HSE06 predicts that a (10-10)-oriented surface of rhombohedral Al3CuIr2Ru2 [R-3m, #166] (4.9 Å film) has a density of states within about 0.2 eV of the Fermi energy of 0.653 states/eV per atom.

TASK predicts that a (110)-oriented surface of cubic Al2AgCo [Fm-3m, #225] (8.5 Å film) has a density of states within about 0.2 eV of the Fermi energy of 0.446 states/eV per atom.

HSE06 gives a (0001) film of RhPd (about 9 Å thick ({0001} on the underlying hexagonal axes), with Ni for the outermost Pd) a density of states within about 0.2 eV of the Fermi energy of 0.598 states/eV per atom, a spin polarisation near the Fermi level of -60.64 % and a maximum local spin moment of 1.257 Bohr magnetons.

PBEsol predicts that hexagonal Al3MnSc3Si2 [P-62m, #189] (remark: not the ground state) has a density of states within about 0.2 eV of the Fermi energy of 0.618 states/eV per atom, a spin polarisation near the Fermi level of -60.26 %, a GH of 76.23 GPa, an aggregate Young's modulus Y (VRH) of 185.6 GPa, a C11 of 194.2 GPa and a C12 of 53.09 GPa.

PBEsol predicts that a (110)-oriented surface of tetragonal CuFe4Hf5 [P4/mmm, #123] (8.7 Å film) has a density of states within about 0.2 eV of the Fermi energy of 0.861 states/eV per atom and a maximum local spin moment of 0.878 Bohr magnetons.

PBEsol predicts that the (001) surface of Hf2CoNi6 [C2/m] (11.9 Å film) has a density of states within about 0.2 eV of the Fermi energy of 1.115 states/eV per atom, a spin polarisation near the Fermi level of -23.31 % and a maximum local spin moment of 0.719 Bohr magnetons.

LDA predicts that a (010)-cut slab of ScAsTe (about 8 Å thick (on the ordered crystal's own axes), with Sb for the outermost As) has a density of states within about 0.2 eV of the Fermi energy of 0.728 states/eV per atom.

PBEsol predicts that a (10-11)-oriented surface of hexagonal TaTi2 [P6/mmm, #191] (6.8 Å film) (remark: doubtful: the cells may differ in a second way, such as a distortion that only some of them made, so their differences needn't come from the stated change) has a density of states within about 0.2 eV of the Fermi energy of 1.983 states/eV per atom.

r2SCAN gives orthorhombic CuHf3C [Cmcm, #63] a density of states within about 0.2 eV of the Fermi energy of 0.410 states/eV per atom.

r2SCAN+rVV10 gives a (100)-oriented surface of tetragonal AlZn2CaSi [I-4m2, #119] (4.0 Å film) (remark: doubtful) a density of states within about 0.2 eV of the Fermi energy of 0.650 states/eV per atom.

HSE06 predicts that a (001)-cut slab of SnLa (about 13 Å thick, with Ba for the outermost La) has a density of states within about 0.2 eV of the Fermi energy of 0.733 states/eV per atom.

r2SCAN gives a (010)-oriented surface of monoclinic Sn4Cu2Ni [C2/m, #12] (6.2 Å film) a density of states within about 0.2 eV of the Fermi energy of 0.500 states/eV per atom.

PBEsol gives a (10-10)-oriented surface of hexagonal CuAu2Y3Mg3 [P-62m, #189] (6.5 Å film) a density of states within about 0.2 eV of the Fermi energy of 0.942 states/eV per atom.

HSE06 predicts that a (001)-oriented surface of monoclinic Co2Sc5 [C2/c, #15] (9.5 Å film) has a density of states within about 0.2 eV of the Fermi energy of 0.638 states/eV per atom.

PBEsol gives a (110)-oriented surface of wolframite-type MoFeO4 (7.1 Å film) a density of states within about 0.2 eV of the Fermi energy of 0.526 states/eV per atom, a spin polarisation near the Fermi level of -81.22 % and a maximum local spin moment of 3.117 Bohr magnetons.

HSE06 gives a (110)-oriented surface of tetragonal AgSc3Mg4 [P4/mmm, #123] (7.4 Å film) a density of states within about 0.2 eV of the Fermi energy of 0.805 states/eV per atom.

vdW-DF-C09 predicts that a (11-20)-cut slab of ZrLiSe2 (about 11 Å thick, with Te for the outermost Se) has a density of states within about 0.2 eV of the Fermi energy of 0.317 states/eV per atom.

PBEsol gives a (100)-oriented surface of monoclinic NiIrY2 [P2_1/m, #11] (10.4 Å film) a density of states within about 0.2 eV of the Fermi energy of 0.586 states/eV per atom.

HSE06 predicts that a (100)-oriented surface of tetragonal InAu2Pd [I-4m2, #119] (10.3 Å film) (remark: doubtful) has a density of states within about 0.2 eV of the Fermi energy of 0.374 states/eV per atom.

v2-sregTM gives a (100)-oriented surface of monoclinic Hf3C2O [C2/m, #12] (4.9 Å film) a density of states within about 0.2 eV of the Fermi energy of 0.542 states/eV per atom.

r2SCAN predicts that a (110)-oriented surface of tetragonal La2H5 [I4_1/amd, #141] (5.8 Å film) has a density of states within about 0.2 eV of the Fermi energy of 0.330 states/eV per atom.

HSE06 gives a (010)-oriented surface of monoclinic TaHf5C6 [C2/m, #12] (14.6 Å film) a density of states within about 0.2 eV of the Fermi energy of 0.188 states/eV per atom.

HSE06 predicts that a (10-10)-oriented surface of trigonal Cu7Ni2 [P-31m, #162] (15.0 Å film) has a density of states within about 0.2 eV of the Fermi energy of 0.302 states/eV per atom.

HSEsol predicts that hexagonal Ti4SbN2S [P-6m2, #187] has a density of states within about 0.2 eV of the Fermi energy of 0.357 states/eV per atom.